Within r2SCAN+rVV10, a (001)-oriented ferroelectric BaTiO3 film (P4mm) sandwiched between short-circuited rhodium-terminated RhAl(001) electrodes (16 cation planes thick, ending in TiO2 below and BaO above, CsCl-type RhAl strained to fit the film, abrupt single-domain model, polarized toward the top interface) (remark: not checked against measurements; the electrode is strained by up to 5.7%) is found to have an out-of-plane E-field in the film (negative if depolarizing) of 0.5 MV/cm.
a capacitor at V = 0 (film: wurtzite Al0.67Sc0.33N (0001), both electrodes: TiN (111) with Ti termination) (8 cation planes thick, ordered alloy with zigzag chains of the rarer cation, rock-salt TiN strained to fit the film, abrupt single-domain model, with 1/3 N removed for each outermost cation at its top interface, polarized away from the top interface) was studied in RPBE on r2SCAN+rVV10 geometries (remark: not checked against measurements; the electrode is strained by up to 5.6%), where its out-of-plane E-field in the film (negative if depolarizing) equals 7.4 MV/cm.
wurtzite AlN(0001) sandwiched between short-circuited Ti-terminated TiB2(0001) electrodes (8 cation layers thick, AlB2-type TiB2 strained to match the film, abrupt interfaces, single domain) was studied in PBEsol in Quantum ESPRESSO on r2SCAN+rVV10 geometries (remark: not checked against measurements), where its out-of-plane E-field in the film (negative if depolarizing) equals 10.8 MV/cm.
a wurtzite-phase Al0.67Sc0.33N(0001) layer between two molybdenum (110) contacts held at the same potential (8 cation planes thick, ordered alloy with zigzag chains of the rarer cation, bcc Mo strained to fit the film, abrupt single-domain model, with 2/3 N added for each outermost cation at its top interface, polarized toward the top interface) was studied in PBEsol on r2SCAN+rVV10 geometries (remark: not checked against measurements), where its out-of-plane E-field in the film (negative if depolarizing) equals 3.0 MV/cm.
Within RPBE on r2SCAN+rVV10 geometries, a shorted capacitor of polar (Pca21) Hf0.5Zr0.5O2 (001) between V-ended VN(111) electrodes (8 cation planes thick, ordered alloy, rock-salt VN strained to fit the film, abrupt single-domain model, polarization counted from cubic fluorite) (remark: not checked against measurements) is found to have an out-of-plane E-field in the film (negative if depolarizing) of 1.8 MV/cm.
Within LDA on r2SCAN+rVV10 geometries, a polar Pca2_1 Hf0.5Zr0.5O2(001) slab between the Ti faces of two TiN(111) electrodes shorted together (8 cation planes thick, ordered alloy, at -1% biaxial strain, rock-salt TiN strained to fit the film, abrupt single-domain model, polarization counted from cubic fluorite) (remark: not checked against measurements) is found to have an out-of-plane E-field in the film (negative if depolarizing) of -0.4 MV/cm.
a capacitor at V = 0 (film: wurtzite AlN (0001), both electrodes: RuO2 (101) with O termination) (monodomain film of 8 cation layers, rutile RuO2 electrodes strained to the film lattice) was studied in LDA on r2SCAN+rVV10 geometries (remark: not checked against measurements; an electrode reconstructed; an interface reacted), where its out-of-plane E-field in the film (negative if depolarizing) equals -7.1 MV/cm.
a wurtzite-phase Al0.67Sc0.33N(0001) layer between two platinum (111) contacts held at the same potential (8 cation planes thick, ordered alloy with zigzag chains of the rarer cation, fcc Pt strained to fit the film, single domain, with 1 N added for each outermost cation at its top interface, polarized toward the top interface) was studied in RPBE on r2SCAN+rVV10 geometries (remark: not checked against measurements), where its out-of-plane E-field in the film (negative if depolarizing) equals -0.2 MV/cm.
a short-circuited NbN(110)/Hf0.5Zr0.5O2(001)/NbN(110) capacitor with a ferroelectric Pca2_1 film (ordered alloy, 8 cation layers thick, NbN (NaCl structure) strained to the film's in-plane lattice, single-domain state, abrupt interfaces, polarization zero at cubic fluorite) was studied in r2SCAN+rVV10 (remark: not checked against measurements), where its out-of-plane E-field in the film (negative if depolarizing) equals -7.6 MV/cm.
the WSi2(001)/Pca2_1-HfO2(001)/WSi2(001) junction in short circuit with Si termination of both electrodes (8 cation planes thick, tetragonal WSi2 strained to fit the film, abrupt single-domain model, polarization counted from cubic fluorite) was studied in r2SCAN+rVV10 (remark: not checked against measurements), where its out-of-plane E-field in the film (negative if depolarizing) equals 3.8 MV/cm.
a (001)-oriented ferroelectric PbTiO3 film (P4mm) sandwiched between short-circuited iridium-terminated IrAl(001) electrodes (TiO2-terminated film of 17 cation planes, IrAl electrodes (CsCl structure) coherently strained to the film, sharp interfaces, monodomain) was studied in r2SCAN+rVV10 (remark: not checked against measurements; the electrode is strained by up to 8.3%; carriers spilled into the film in r2SCAN+rVV10, so barriers and fields reflect a pinned band edge, not the interface), where its out-of-plane E-field in the film (negative if depolarizing) equals -2.9 MV/cm.
a wurtzite-phase AlN(0001) layer between two aluminum (111) contacts held at the same potential (6 cation layers thick, fcc Al strained to match the film, abrupt interfaces, single domain) was studied in r2SCAN+rVV10 (remark: not checked against measurements; the film is so thin that its interfaces distort its middle; an electrode reconstructed), where its out-of-plane E-field in the film (negative if depolarizing) equals 0.8 MV/cm.
Within r2SCAN+rVV10, a polar Pca2_1 ZrO2(111) slab between the N faces of two MoN(0001) electrodes shorted together (6-cation-layer monodomain film, abrupt interfaces, NiAs-type MoN electrodes strained to match, cubic fluorite as the polarization reference) (remark: not checked against measurements; an electrode reconstructed; the film became distorted at an interface) is found to have an out-of-plane E-field in the film (negative if depolarizing) of -2.1 MV/cm.
a shorted capacitor of wurtzite Al0.67Sc0.33N (0001) on Pt(111) and under Al(111) (8 cation planes thick, ordered alloy with zigzag chains of the rarer cation, fcc Pt and fcc Al strained to fit the film, abrupt single-domain model, polarized away from the top interface) was studied in PBEsol on r2SCAN+rVV10 geometries (remark: not checked against measurements; an electrode reconstructed), where its out-of-plane E-field in the film (negative if depolarizing) equals 6.3 MV/cm.
a shorted FeCAP made of (001)-oriented Pca21 Hf0.5Zr0.5O2 and Mo(110) electrodes (8 cation planes thick, ordered alloy, bcc Mo strained to fit the film, abrupt single-domain model, polarization counted from cubic fluorite, with W in place of all the outermost cations and 1 O added for each outermost cation at its top interface, polarized toward the top interface) was studied in PBEsol on r2SCAN+rVV10 geometries (remark: not checked against measurements), where its out-of-plane E-field in the film (negative if depolarizing) equals -1.4 MV/cm.
a metal-ferroelectric-metal stack of (001)-oriented P4mm PbTiO3 and Rh(001) electrodes at zero bias (17 cation planes thick, ending in PbO, fcc Rh strained to fit the film, abrupt single-domain model) was studied in LDA on r2SCAN+rVV10 geometries (remark: not checked against measurements), where its out-of-plane E-field in the film (negative if depolarizing) equals -0.7 MV/cm.
Within TASK on r2SCAN+rVV10 geometries, a shorted FeCAP made of (001)-oriented Pca21 HfO2 and Rh(111) electrodes (8-cation-layer monodomain film, abrupt interfaces, face-centered cubic rhodium strained to match, cubic fluorite as the polarization reference) (remark: not checked against measurements; the electrode is strained by up to 5.8%) is found to have an out-of-plane E-field in the film (negative if depolarizing) of 2.7 MV/cm.
Within r2SCAN+rVV10, wurtzite GaN(0001) sandwiched between short-circuited B-terminated ZrB2(0001) electrodes (8 cation layers thick, AlB2-type ZrB2 strained to match the film, abrupt interfaces, single domain) (remark: not checked against measurements; sensitive to the k-mesh; a band edge is near the Fermi level in r2SCAN+rVV10, so carriers may spill into the film) is found to have an out-of-plane E-field in the film (negative if depolarizing) of 7.3 MV/cm.
a wurtzite-phase AlN(0001) capacitor with RuO2-terminated SrRuO3(001) top and bottom electrodes shorted together (8 cation planes thick, cubic perovskite SrRuO3 strained to fit the film, single domain) was studied in TASK on r2SCAN+rVV10 geometries (remark: not checked against measurements; an electrode reconstructed; an interface reacted; sensitive to spin), where its out-of-plane E-field in the film (negative if depolarizing) equals -5.3 MV/cm.
a shorted FeCAP made of (001)-oriented Pca21 ZrO2 and Ta(110) electrodes (8-cation-layer film, bcc-Ta strained to the film lattice, abrupt monodomain model, polarization referenced to the cubic fluorite phase) was studied in r2SCAN+rVV10 (remark: not checked against measurements), where its out-of-plane E-field in the film (negative if depolarizing) equals 1.2 MV/cm.
a (001)-oriented ferroelectric PbTiO3 film (P4mm) sandwiched between short-circuited nickel-terminated NiAl(001) electrodes (PbO-terminated film of 17 cation planes, NiAl electrodes (CsCl structure) coherently strained to the film, sharp interfaces, monodomain) was studied in PBEsol on r2SCAN+rVV10 geometries (remark: not checked against measurements; a band edge may be pinned at the Fermi level), where its out-of-plane E-field in the film (negative if depolarizing) equals -1.9 MV/cm.
a shorted capacitor of wurtzite Al0.67Sc0.33N (0001) between Ir(110) electrodes (8 cation planes thick, ordered alloy with zigzag chains of the rarer cation, fcc Ir strained to fit the film, abrupt single-domain model) was studied in RPBE on r2SCAN+rVV10 geometries (remark: not checked against measurements), where its out-of-plane E-field in the film (negative if depolarizing) equals -3.5 MV/cm.
a short-circuited RuAl(110)/wurtzite GaN(0001)/RuAl(110) capacitor (8 cation layers thick, CsCl-type RuAl strained to match the film, abrupt interfaces, single domain) was studied in RPBE on r2SCAN+rVV10 geometries (remark: not checked against measurements; the electrode is strained by up to 7.6%), where its out-of-plane E-field in the film (negative if depolarizing) equals 2.1 MV/cm.
a capacitor at V = 0 (film: wurtzite GaN (0001), both electrodes: NiSi2 (111) with Si termination) (8-cation-layer film, CaF2-type NiSi2 strained to the film lattice, abrupt monodomain model) was studied in r2SCAN+rVV10 (remark: not checked against measurements; carriers spilled into the film in r2SCAN+rVV10, so barriers and fields reflect a pinned band edge, not the interface), where its out-of-plane E-field in the film (negative if depolarizing) equals 6.3 MV/cm.
Within PBEsol on r2SCAN+rVV10 geometries, wurtzite GaN(0001) sandwiched between short-circuited Hf(0001) electrodes (8 cation planes thick, hcp Hf strained to fit the film, single domain) (remark: not checked against measurements; an interface reacted; a band edge may be pinned at the Fermi level) is found to have an out-of-plane E-field in the film (negative if depolarizing) of 6.3 MV/cm.
Within PBEsol on r2SCAN+rVV10 geometries, a shorted capacitor of wurtzite Ga0.67Sc0.33N (0001) between Ti-ended TiN(111) electrodes (8 cation planes thick, ordered alloy with zigzag chains of the rarer cation, rock-salt TiN strained to fit the film, single domain) (remark: not checked against measurements; an interface reacted) is found to have an out-of-plane E-field in the film (negative if depolarizing) of -3.8 MV/cm.
Within RPBE on r2SCAN+rVV10 geometries, a TiC(001)/P4mm-BaTiO3(001)/TiC(001) capacitor under short-circuit boundary conditions (17 cation planes thick, ending in BaO, rock-salt TiC strained to fit the film, abrupt single-domain model) (remark: not checked against measurements; the electrode is strained by up to 8.2%; carriers spilled into the film in r2SCAN+rVV10, so barriers and fields reflect a pinned band edge, not the interface) is found to have an out-of-plane E-field in the film (negative if depolarizing) of 0.7 MV/cm.
Within RPBE on r2SCAN+rVV10 geometries, a Pca21 Hf0.5Zr0.5O2(001) capacitor with SrO-terminated SrVO3(001) electrodes under short-circuit boundary conditions (8 cation planes thick, ordered alloy, cubic perovskite SrVO3 strained to fit the film, abrupt single-domain model, polarization counted from cubic fluorite) (remark: not checked against measurements; the electrode is strained by up to 6.8%; sensitive to spin) is found to have an out-of-plane E-field in the film (negative if depolarizing) of 2.1 MV/cm.
a metal-ferroelectric-metal stack of (001)-oriented P4mm BaTiO3 and Cr(001) electrodes at zero bias (16 cation planes thick, ending in TiO2 below and BaO above, bcc Cr strained to fit the film, single domain, polarized away from the top interface) was studied in LDA on r2SCAN+rVV10 geometries (remark: not checked against measurements; an interface reacted; carriers spilled into the film in r2SCAN+rVV10, so barriers and fields reflect a pinned band edge, not the interface), where its out-of-plane E-field in the film (negative if depolarizing) equals 1.5 MV/cm.
Within self-consistent HSE06 on r2SCAN+rVV10 geometries, a capacitor at V = 0 (film: wurtzite Al0.67Sc0.33N (0001), both electrodes: TiC (111) with C termination) (single-domain film of 8 cation layers, zigzag-chain ordering of the minority cation, NaCl-type TiC coherently strained to the film) (remark: not checked against measurements; the electrode is strained by up to 7.1%; an electrode reconstructed; an interface reacted; a band edge is near the Fermi level in r2SCAN+rVV10, so carriers may spill into the film; a hybrid is unreliable in the metal) is found to have an out-of-plane E-field in the film (negative if depolarizing) of -10.1 MV/cm.
Within RPBE on r2SCAN+rVV10 geometries, a shorted FeCAP made of (001)-oriented Pca21 Hf0.5Zr0.5O2 and Pd(111) electrodes (single-domain ordered-alloy film of 8 cation layers, abrupt interfaces, fcc-Pd coherently strained to the film, cubic fluorite as the polarization reference) (remark: not checked against measurements; the electrode is strained by up to 5.4%) is found to have an out-of-plane E-field in the film (negative if depolarizing) of 1.7 MV/cm.
a capacitor at V = 0 (film: wurtzite Zn0.67Mg0.33O (0001), both electrodes: TaN (111) with N termination) (8-cation-layer film, minority cations ordered in zigzag chains, NaCl-type TaN electrodes strained to the film's lattice, monodomain, sharp interfaces) was studied in RPBE on r2SCAN+rVV10 geometries (remark: not checked against measurements; an electrode reconstructed; sensitive to the k-mesh; carriers spilled into the film in r2SCAN+rVV10, so barriers and fields reflect a pinned band edge, not the interface), where its out-of-plane E-field in the film (negative if depolarizing) equals 2.9 MV/cm.